Computed values

the gas-phase dissociative electron attachment e⁻ + TaO2F → TaOF⁻ + O by PBE0-D3(BJ)//ωB97X-D3(BJ) (remark: not checked against measurements) -> 0 K thermochemical limit for the reaction 5.09 eV
gas-phase reaction e + W(OH) → OH⁺ + W + 2e by CCSD(T)//ωB97X-D3(BJ) (remark: not checked against measurements; includes a large, rough spin-orbit shift; a ground state's spin is unsure) -> 0 K thermochemical limit for the reaction 17.40 eV